[LAK] Ga5N2PSbAs in Cm, monoclinic (remark: doubtful: it includes the strain energy of another functional's geometry): energy of mixing from Ga5N2PAs2 and Ga5N2PSb2 in the Cm structure = -0.455 meV/atom